| formula | space group | functional | result |
|---|---|---|---|
| As2Se3 | P-1 | r²SCAN+rVV10 | dNN(As–Se) 2.39 angstrom |
| InCuF₅ | C2/c | r2SCAN | dNN(Cu–F) 1.88 angstrom; dNN(In–F) 2.05 angstrom |
| Rh₃CaGe₂ | P6/mmm | r2SCAN | dNN(Rh–Ge) 2.47 angstrom; dNN(Ca–Ge) 3.25 angstrom |
| Sn₂BiTe₃ | Immm | r²SCAN+rVV10 | dNN(Sn–Te) 3.17 angstrom; dNN(Bi–Te) 3.18 angstrom |